compound  symmetry  case  method  remark  calculated Eg [eV]  lab value
Be2SSe  I-42d  at a pressure of 10 GPa  DD-r2SCANH  -  3.99  -
Ag2CaGeS4  I222  [100] axis strained uniaxially by +0.75%  evGW0@r2SCAN  -  1.49  -
Fe2Al3  P-3m1  -  HISS  -  0.00  -
RbVBr3  P63/mmc  -  mTASK  not the ground state  2.05  -
NiCo2Ge2  R3m  at a pressure of 12 GPa  HSE12  -  0.00  -
titanium monoxide  P-62m  (0001) biaxial strain, ε = +4.5%  hybrid DFT (HSE06)  -  0.00  -
Sn2CN4  Aea2  [001] axis strained uniaxially by +1.2%  DD-RSH-CAM  -  3.84  -
VYOSe2  C2/m  -  MS0  -  0.21  -
InCdLiSe3  Cm  -  r2SCAN+D4  -  1.55  -
AlIn2Y3  P4/mmm  -  DFT-PBEsol  -  0.00  -
MoZrSe4  P-6m2  -  hybrid DFT (HSE06)  -  0.00  -
IGZO  R3m  [0001] axis strained uniaxially by +1%  r2SCAN+D4  -  1.76  unstrained InGaZnO4 (R-3m): band gap = 3.5 eV (single crystal)
BiSbO3  Pna21  -  PBEsol+D3(BJ)  -  2.39  -
SrHfAu2  P4/mmm  on the lattice of SrHfPd2  WC  -  0.00  -
antifluorite disodium oxide  -  -  DFT (r2SCAN)  -  2.69  -
Sm2SbO2  I4/mmm  -  PBEsol+SOC  -  0.00  -
TiGeO4  I-4m2  -  r2SCANh+SOC  -  3.70  -
AgC2N3  Pnma  -  AM05  -  3.58  -
GaSc2Y2N5  Immm  -  hybrid DFT (HSE06)  -  1.54  -
Nb3Mo3RuIr  Pmm2  -  DFT-PBEsol  -  0.00  -
Re3HfS6Te2  P3m1  -  r2SCAN+D3(BJ)  -  0.00  -
CsZnAs  P4/nmm  -  HSEsol  -  0.41  -
GeSiC  Imm2  [100] axis strained uniaxially by -1.5%  HSE12  doubtful  0.38  -
KNaBa2Br6  R3  +1.5% biaxial strain in the (0001) plane  rev-vdW-DF2  -  4.16  -